First-principles data

[SCAN] NiAg8 (#139), strained +2.25% in shear between [001] and [100] (remark: doubtful: the k-mesh, or the interpolation on it, may be too coarse): density of states within about 0.2 eV of the Fermi energy = 0.319 states/eV per atom
[GGA-PBEsol] YCo5 (P6/mmm), +1% uniaxial strain along [11-20]: density of states within about 0.2 eV of the Fermi energy = 1.522 states/eV per atom, spin polarisation near the Fermi level = -78.30 %, largest local magnetic moment (spin contribution) = 1.575 μ_B, strain energy Es = 0.607 meV/atom, uniaxial stress σ (positive in tension) = 1.508 GPa; vs lab value: unstrained YCo5 (CaCu5 type, P6/mmm): ordered moment 1.74 μB (for Co, neutron diffraction)